Computed values

| Crystal | Space group | Case | Functional | Result |
|---|---|---|---|---|
| HgTeSe2 | P21/c | (11-1) surface | r²SCAN+rVV10 | surface energy per unit area 0.29 J/m2 |
| orthorhombic GaHo | Cmcm | - | DFT-r2SCAN | atomic volume 23.3 Å³ per atom |
| cubic CPt$_{2}$Zr$_{4}$ | Fd-3m | - | DFT-r2SCAN | net spin moment 0.00 μB/atom |
| monoclinic AlGa$_{3}$N$_{4}$ | Cm | - | r²SCANh | E$_{form}$ -0.92 eV per atom |
| trigonal Ba$_{3}$MgO$_{8}$Si$_{2}$ | P-3 | (10-10) face | DFT-r2SCAN | surface energy per unit area 0.89 J/m2 |
| cubic B$_{3}$N$_{6}$NaSr$_{4}$ | Im-3m | - | G0W0@r²SCAN (with r²SCAN's spin-orbit coupling added) | calculated difference between the direct and fundamental band gaps (G0W0+SOC) 0.85 eV |
| cubic Rh$_{17}$S$_{15}$ | Pm-3m | - | DFT-r2SCAN | net spin moment 0.00 μB/atom |
| cubic Ga$_{7}$O$_{16}$Sr$_{6}$ | I-43d | - | DFT-r2SCAN | net spin moment 0.00 μB/atom |
| CaCo2O4 | Pnma | (100) surface, no spin | DFT-r2SCAN | surface energy per unit area 1.54 J/m2 |
| tetragonal Cu$_{4}$Sn | I4/m | - | DFT-r2SCAN | rigidity modulus 38 GPa; Young's modulus (Y) 103 GPa |
| triclinic Ba$_{2}$O$_{5}$Te | P-1 | spin polarisation off | r²SCANh | E$_{form}$ -2.26 eV per atom |
| hexagonal Ru$_{3}$Ta | P6$_{3}$/mmc | - | DFT-r2SCAN | compression modulus 296 GPa |
| hexagonal MoN$_{2}$Ti | P6$_{3}$/mmc | - | DFT-r2SCAN | rigidity modulus 139 GPa; Young's modulus (Y) 364 GPa |
| cubic AsTe | Fm-3m | - | r²SCANh | mass per unit volume 6.62 g/cm³; decomposition energy (negative if stable) 202 meV atom⁻¹ |
| monoclinic GeTe$_{6}$Ti | C2/m | Ga interstitial | the study of a defect (r²SCAN+rVV10, against HSE06's band edges) | E$_{form}$ (mid-gap Fermi level, growth conditions favoring the defect) 1.66 eV; interstitial E$_{f}$ at E$_{F}$ = E$_{g}$/2 (elemental chemical potential) 0.74 eV |
| cubic ytterbium dodecaboride | Fm-3m | - | DFT (LDA) | net spin moment 0.00 μB/atom |